## Ca5PdAg4 in P4/mmm, -0.5% uniaxial strain along [100]
rev-vdW-DF2 results
density of states within about 0.2 eV of the Fermi energy: 0.604 states/eV per atom

## Cu2 Pb1 Se4 Zn1 in I-42m, No. 121
DFT (LDA) results
density of states within about 0.2 eV of the Fermi energy: 0.306 states/eV per atom

## Ba1 Ca2 Cd1 Mg1 Zn2 in R3m, No. 160
hybrid DFT (HSE06) results
density of states within about 0.2 eV of the Fermi energy: 0.731 states/eV per atom

## Ga1 In3 N2 Sb2 in Pm, No. 6, uniaxial strain ∥ [001]: +2.4%
WC results
remark: doubtful: the average over energy may be far from the value at the Fermi level itself, and can even change the other way
density of states within about 0.2 eV of the Fermi energy: 0.332 states/eV per atom

## Au1 Cd3 Rh4 in P4/mmm, No. 123
BEEF-vdW results
density of states within about 0.2 eV of the Fermi energy: 1.356 states/eV per atom

## Ag1 Ru1 W2 in Pmm2, No. 25, external pressure of 4 GPa
BEEF-vdW results
density of states within about 0.2 eV of the Fermi energy: 0.777 states/eV per atom
avg. Fermi velocity v_F: 3.784 10⁵ m/s

## Al4 Co1 Ir2 in P4/mmm, No. 123, lattice parameters set to Cu2CoAl4 values
DFT (r2SCAN) results
density of states within about 0.2 eV of the Fermi energy: 0.321 states/eV per atom
degree of spin polarisation around E_F: 38.94 %
polycrystalline shear modulus in the Voigt-Reuss-Hill approximation: 78.26 GPa
E_Hill: 210.1 GPa
single-crystal elastic constant C11: 356.0 GPa
single-crystal elastic constant C12: 107.5 GPa

## Fe3 Mn2 Tl4 in P-3m1, No. 164, external pressure of 12 GPa
DFT-PBEsol results
density of states within about 0.2 eV of the Fermi energy: 0.613 states/eV per atom
degree of spin polarisation around E_F: -29.32 %
maximum atom-resolved spin moment: 3.042 μB

## Ag1 Al4 Co2 Ni1 in Pmm2, No. 25, lattice parameters set to Co2NiCuAl4 values
DFT (r2SCAN) results
density of states within about 0.2 eV of the Fermi energy: 0.381 states/eV per atom
polycrystalline shear modulus in the Voigt-Reuss-Hill approximation: 99.57 GPa
E_Hill: 259.6 GPa
ν (Hill average): 0.304
polycrystalline longitudinal sound velocity: 7.144 km/s
isotropic aggregate V_S: 3.792 km/s

## Ge1 La1 Zn1 in P6_3/mmc, No. 194, lattice parameters set to CaZnGe values
r2SCAN+SOC results
density of states within about 0.2 eV of the Fermi energy: 0.750 states/eV per atom

## Ga1 Y4 Zn3 in R-3m, No. 166, uniaxial strain ∥ [1-100]: +1.2%
DFT (r2SCAN) results
density of states within about 0.2 eV of the Fermi energy: 0.764 states/eV per atom
strain-induced change in total energy: 0.969 meV per atom
applied uniaxial stress (σ > 0 for tension): 1.235 GPa

## Ni1 Ru9 in P-6m2, No. 187, ε_biax = -3.6% in the (0001) plane
DFT (LDA) results
remark: doubtful: the k-mesh, or the interpolation on it, may be too coarse
density of states within about 0.2 eV of the Fermi energy: 0.878 states/eV per atom